DFT (LDA) gives AlSbNP (#156) a calculated bandgap energy of 0.0 eV. GLLB-SC gives CaPbCl4 (#129) a calculated bandgap energy of 5.6 eV. hybrid DFT (HSE06) predicts that GaAlBi2 (#115) (+1% [001] uniaxial strain) has a calculated bandgap energy of 0.0 eV. PBE0@PBE gives CdZnSn2O6 (#146) (+1.5% isotropic strain within the (10-10) plane) a calculated bandgap energy of 3.7 eV. rev-vdW-DF2 gives NiTiCl6 (#146) a calculated bandgap energy of 1.2 eV. GLLB-SC gives a freestanding sheet of Ge2PBr (ε_biax = +2% in plane) a calculated bandgap energy of 1.7 eV. GW (G₀W₀@PBE) predicts that BeTeO4 (#82) has a calculated bandgap energy of 5.6 eV. GFN1-xTB (tight binding) predicts that a sheet of WS2 (+0.75% biaxial strain in its plane) has a calculated bandgap energy of 2.0 eV.